Calculated properties

compound & case & method & remark & adsorption energy before reaction (negative if bound) [eV] & reaction energy (from the separated reactants to the product) [eV] \\
\hline
otherwise chlorine-covered silicon (001)-(2×1) surface & reaction AsH3(g) → AsH2* + H* (dissociative adsorption) at the two atoms of one dimer (bare Si and bare Si), 2.36 nm² cell & HSE06-D3(BJ)//r2SCAN+rVV10 with a CCSD(T) cluster correction & not checked against measurements & -1.21 & -2.69 \\